Computed values

DFT-r2SCAN gives tetragonal Pd2Pt9In (P4/mmm) an interband imaginary permittivity ε″ at 0.5 eV of 155, an interband imaginary permittivity ε″ at 0.75 eV of 100, an interband imaginary permittivity ε″ at 1 eV of 64, an interband imaginary permittivity ε″ at 1.25 eV of 45, an interband imaginary permittivity ε″ at 1.5 eV of 34 and an interband imaginary permittivity ε″ at 2 eV of 21.
DFT-r2SCAN predicts that tetragonal Ba2AgAl3Sn4 (P-4m2) has an interband imaginary permittivity ε″ at 0.5 eV of 35, an interband imaginary permittivity ε″ at 0.75 eV of 23, an interband imaginary permittivity ε″ at 1 eV of 14, an interband imaginary permittivity ε″ at 1.25 eV of 12, an interband imaginary permittivity ε″ at 1.5 eV of 20 and an interband imaginary permittivity ε″ at 2 eV of 25.
DFT-r2SCAN predicts that monoclinic Sc2Pt2Al3Si (Cm) has an interband imaginary permittivity ε″ at 3 eV of 13 and an interband imaginary permittivity ε″ at 5 eV of 9.0.
DFT-r2SCAN gives NaBaPt2Pb4 (Amm2) an interband imaginary permittivity ε″ at 0.5 eV of 62, an interband imaginary permittivity ε″ at 0.75 eV of 41, an interband imaginary permittivity ε″ at 1 eV of 32, an interband imaginary permittivity ε″ at 1.25 eV of 19, an interband imaginary permittivity ε″ at 1.5 eV of 15 and an interband imaginary permittivity ε″ at 2 eV of 17.
r²SCAN+rVV10 predicts that rhombohedral La2C (R-3m) has an interband imaginary permittivity ε″ at 3 eV of 11 and an interband imaginary permittivity ε″ at 5 eV of 4.0.
DFT-r2SCAN predicts that tetragonal MoRh2Cu (I4/mmm) has an interband imaginary permittivity ε″ at 0.5 eV of 31, an interband imaginary permittivity ε″ at 0.75 eV of 35, an interband imaginary permittivity ε″ at 1 eV of 46, an interband imaginary permittivity ε″ at 1.25 eV of 51, an interband imaginary permittivity ε″ at 1.5 eV of 38 and an interband imaginary permittivity ε″ at 2 eV of 35.
DFT-r2SCAN gives orthorhombic AuSnIrSe3 (Cmcm) an interband imaginary permittivity ε″ at 3 eV of 13 and an interband imaginary permittivity ε″ at 5 eV of 8.7.
DFT-r2SCAN predicts that tetragonal Pd2AgCd3 (P4/mmm) has an interband imaginary permittivity ε″ at 3 eV of 8.0 and an interband imaginary permittivity ε″ at 5 eV of 4.2.
r²SCAN+rVV10 predicts that monoclinic La6As3Se2S (C2/m) has an interband imaginary permittivity ε″ at 3 eV of 5.1 and an interband imaginary permittivity ε″ at 5 eV of 7.5.
DFT-r2SCAN predicts that orthorhombic Hf2Fe2Al (Cmmm) has an interband imaginary permittivity ε″ at 3 eV of 16 and an interband imaginary permittivity ε″ at 5 eV of 8.7.
DFT-r2SCAN predicts that monoclinic MgNiSn3 (C2/m) has an interband imaginary permittivity ε″ at 0.5 eV of 116, an interband imaginary permittivity ε″ at 0.75 eV of 89, an interband imaginary permittivity ε″ at 1 eV of 58, an interband imaginary permittivity ε″ at 1.25 eV of 40, an interband imaginary permittivity ε″ at 1.5 eV of 34 and an interband imaginary permittivity ε″ at 2 eV of 22.
DFT-r2SCAN predicts that monoclinic NiCu5 (Cm) has an interband imaginary permittivity ε″ at 3 eV of 9.2 and an interband imaginary permittivity ε″ at 5 eV of 5.8.
DFT-r2SCAN gives orthorhombic SrCaNi2 (Amm2) an interband imaginary permittivity ε″ at 0.5 eV of 28, an interband imaginary permittivity ε″ at 0.75 eV of 22, an interband imaginary permittivity ε″ at 1 eV of 21, an interband imaginary permittivity ε″ at 1.25 eV of 18, an interband imaginary permittivity ε″ at 1.5 eV of 16 and an interband imaginary permittivity ε″ at 2 eV of 14.
DFT-r2SCAN gives trigonal HfPd3Zn2 (P-3m1) an interband imaginary permittivity ε″ at 0.5 eV of 89, an interband imaginary permittivity ε″ at 0.75 eV of 49, an interband imaginary permittivity ε″ at 1 eV of 34, an interband imaginary permittivity ε″ at 1.25 eV of 20, an interband imaginary permittivity ε″ at 1.5 eV of 13 and an interband imaginary permittivity ε″ at 2 eV of 10.
DFT-r2SCAN predicts that hexagonal Ti4AuGaN2 (P-6m2) has an interband imaginary permittivity ε″ at 0.5 eV of 52, an interband imaginary permittivity ε″ at 0.75 eV of 63, an interband imaginary permittivity ε″ at 1 eV of 41, an interband imaginary permittivity ε″ at 1.25 eV of 37, an interband imaginary permittivity ε″ at 1.5 eV of 30 and an interband imaginary permittivity ε″ at 2 eV of 20.
DFT-r2SCAN predicts that tetragonal Ca2MgAl (P4/mmm) has an interband imaginary permittivity ε″ at 3 eV of 7.4 and an interband imaginary permittivity ε″ at 5 eV of 2.2.